At the LAK on r²SCAN geometries level, an O atom (bonded to 2 In and 1 Ga; 2.53 Å from the defect) at interstitial H (charge -1; as H on metal; nearest metals Ga at 1.8 Å, In at 2.1 Å, In at 2.3 Å, In at 3.0 Å and Ga at 3.3 Å) in a-InGaO (In:Ga = 1:1) (remark: such values missed their lab check; a learned potential made the glass; usually not the lowest form at this charge) shows a ¹⁷O NMR quadrupolar coupling parameter C_Q of 5.42 MHz. According to r²SCAN+rVV10 on rev-vdW-DF2 geometries, an ordered monolayer of the phosphonic acid C12H24F3O3P (R-PO(OH)2 → RPO3H* + ½ H2, R = 12,12,12-trifluorododecyl) on bare NiAl(110) (remark: not checked against measurements; a small difference, which magnifies errors) has a ΔE per added molecule (2.89 → 3.46 molecules/nm², ΔE < 0 favorable) of -2.9 eV and a ΔE per added molecule (3.46 → 4.33 molecules/nm², ΔE < 0 favorable) of -3.8 eV. According to TASK on r²SCAN geometries, GaAlAs2:Zn (P-4m2, 12.5% of Al sites, [Zn] = 1.4×10²¹ cm⁻³) (ordered alloy, periodic array of neutral dopants, at the undoped r2SCAN lattice, no spin-orbit coupling) (remark: not checked against measurements) has a depth of the Fermi level below the VBM of 0.267 eV and an ε_c − ε_F of 2.167 eV. At the HSE06 hybrid DFT level, P_{Bi} in orthorhombic strontium bismuth tantalate (#36) shows a r_min(P–O), charge state q = +2 of 1.53 Å, a Δr(P) from the lattice site, q = +2 of 0.72 Å, a r_min(P–O), charge state q = 0 of 1.49 Å and a Δr(P) from the lattice site, q = 0 of 0.74 Å. At the r2SCAN meta-GGA level, Mn-substituted ZnO (P63mc, Zn-site dopant fraction 1.39%, dopant density 5.9×10²⁰ cm⁻³) (periodic array of neutral dopants, at the undoped r2SCAN lattice, no spin-orbit coupling) (remark: not checked against measurements) shows a computed average energy of the second-lowest in-gap majority-spin Mn d state, referenced to the valence band maximum of 0.84 eV, a computed bottom of the second-lowest majority-spin Mn d level in the gap (above the valence band edge) of 0.82 eV, a computed top of the second-lowest majority-spin Mn d level in the gap (above the valence band edge) of 0.86 eV, a filling of the second majority-spin Mn d level in the gap, counted from the bottom of 100 % and a share on Mn of the second-lowest majority-spin Mn d level in the gap of 66 %. At the r2SCAN meta-GGA level, Sn_{i} diffusion in trimolybdenum silicide (#223) (remark: not checked against measurements) shows a 3D migration barrier of 3.32 eV, a solution energy at the highest saddle point, relative to bulk Sn of 10.92 eV, an energy cost of the true interstitial over the most stable form, where it replaces a host atom on its site of 2.07 eV and an E_m for the direct interstitial mechanism, solute never residing on a host site of 1.25 eV. At the HSE06 ΔSCF on r²SCAN+rVV10 geometries level, an N atom (bonded to 2 C and Si, and to Hf of the surface) of intact adsorbed SiMe3(NMe2) on monoclinic HfO2(001) after fluorination, with 7.6 F atoms/nm² in bridge sites (coverage 0.95 per nm²) (remark: not checked against measurements; one of several forms of this termination; the surface is metastable, as it has a lower form) shows a N 1s binding energy shift vs. N bound to 2 C and Si in gas-phase DMATMS of 0.98 eV. At the transition-state theory on HSE06-D3(BJ)//r²SCAN+rVV10 with a CCSD(T) cluster correction level, the reaction Si-H* + SiH2Me2 → Si-SiHMe2* + H2 (ligand exchange on a hydrogen-ended surface) on Si(100)-2×1 fully terminated by H–Si–Si–H dimers (1.18 nm² cell) (remark: not checked against measurements) shows a log10 k for the surface reaction of the adsorbed reactant (k in s⁻¹, 300 °C) of -9.8 and a log10 k for the surface reaction of the adsorbed reactant (k in s⁻¹, 400 °C) of -6.4. According to r2SCAN meta-GGA, the B_{C}-O_{C} complex in carbon (#227) (in its lowest form at each charge) (remark: the spin is unsure) has a charge-state -1 relaxation volume, Fermi level pinned to the valence band edge of 5.6 Å3, a relaxation volume in charge state -1 with the Fermi level at the conduction band minimum of 4.8 Å3, a (dE_f/dε_∥)_min over orientations, (001) biaxial strain, tension positive, q = -1, E_F = E_VBM of -322 meV/%, a maximum dE_f/dε over defect orientations for biaxial tensile strain in the (001) plane, q = -1, E_F at the VBM of -198 meV/%, a strain derivative of the defect formation energy for uniaxial stress along [110] (tensile strain positive), charge state -1, E_F at the VBM, minimum over defect orientations of -204 meV/% and a formation energy change per unit tensile strain under [110] uniaxial stress, highest value over orientations, q = -1, E_F at the valence band maximum of 9 meV/%. According to ωB97M-V//ωB97X-D3(BJ), the gas-phase dissociative electron attachment e⁻ + W(CO)5(thf) → W(CO)4(thf)⁻ + CO (thf: tetrahydrofuran) (remark: not checked against measurements) has a reaction threshold energy from thermochemistry at 0 K of 0.55 eV. At the r²SCAN ΔSCF on r²SCAN+rVV10 geometries level, an O atom (in CO; bonded to C, and to W of the surface; one of 2 alike) of the adsorbed product of the step Co(C5H5)(CO)* → Co(C5H5)* + CO* (earlier: CoCp(CO)2 dissociates at its bond to CO) on adsorbate-free W(110) (coverage 0.88 per nm²) (remark: not checked against measurements; the product may have lower forms) shows an E_B(O 1s) plus adsorbate-free surface work function, minus E_B of O bonded to C in gaseous CoCp(CO)2 of -3.09 eV, an initial-state part of the O 1s shift (relative to O bonded to C in gaseous CoCp(CO)2, after adding the adsorbate-free surface's work function) of 0.20 eV and a final-state (screening) part of the O 1s shift (relative to O bonded to C in gaseous CoCp(CO)2, after adding the adsorbate-free surface's work function) of -3.29 eV. According to r2SCAN meta-GGA, one additional S atom incorporated in an amorphous W2N matrix (in one cell, at the most stable site, with nearby atoms W 2.37, W 2.40, W 2.44, W 2.54, W 2.55, N 2.61, N 2.63, W 2.71 Å away) (remark: a most stable site has a host atom moved to another place, and a lower one may have been missed; a learned potential made the glass) has a lowest of the three S vibrational frequencies with host atoms fixed of 294 cm-1, a S vibrational frequency (host atoms fixed, middle of three modes) of 348 cm-1 and an ω_max of the three S vibrational modes in the frozen-host approximation of 433 cm-1. At the DD-r²SCAN level, the Al_{Ga}-Li_{Zn} complex in IGZO (#10) (with its cations ordered, net spin 1 μB at charge 0 and 0 μB at charge -1) (remark: the pair isn't bound at some charges; such values missed their lab check) shows a classical (Franck-Condon) emission energy for radiative electron capture at charge 0 of 1.58 eV and a vertical optical ionization energy, hole to the valence band, initial charge state 0 of 2.50 eV. At the rev-vdW-DF2 level, the band of the symmetric Si-Cl stretch of Cl bonded to Si (the higher in wavenumber of 2 such; one mode per cell) at the reacting site after the step O-H* + Si2Cl6 → O-Si(SiCl3)Cl2* + HCl (SiCl3 = trichlorosilyl) on a-SiO2 surface at a coverage of 4.1 OH/nm² (1.5 nm² cell) (remark: one small patch, and a learned potential made the glass; the product may have lower forms) shows a mean bond length ⟨r⟩ of the stretching bonds of 2.054 Å. According to HSE06-D3(BJ)//r²SCAN+rVV10, the etch step (*Ge)2(*GeBr)GeBr + HF(g) → (*Ge)2GeBrF + *GeHBr (HF breaking the Ge-Ge dimer bond) on Br/Ge(100)-(2×1) with Br-Ge-Ge-Br dimers (1.28 nm² cell) (remark: not checked against measurements) has an E_ads = E(surface + reactant) − E(surface) − E(reactant) of -0.18 eV, an E(product) − E(separated reactants) of 0.64 eV and a ΔE_r for the best of the sites examined (separated reactants to product) of 0.66 eV. At the RPBE//rev-vdW-DF2 level, the reaction Co(acac)2(g) + Si2H6(g) → Co(s) + 2 SiH3OC(CH3)(CHC(CH3)(O))(g) (acac: acetylacetonate) (remark: this method missed its lab check, putting depositions too far uphill) shows an E_elec(products) − E_elec(reactants) of -0.76 eV, a ΔG_rxn (200 °C, each gas at 1 bar) of -0.81 eV, a ΔG_rxn (300 °C, each gas at 1 bar) of -0.83 eV and a ΔG_rxn (400 °C, each gas at 1 bar) of -0.84 eV.